SrAuOBr (space group R3m) by GGA-PBE → calculated least direct gap 3.04 eV